Calculated properties

WC gives CoNi5S8 in F-43m, #216 (+1.6% uniaxial strain parallel to [110]) a density of states within about 0.4 eV of the Fermi level of 0.598 states/eV per atom.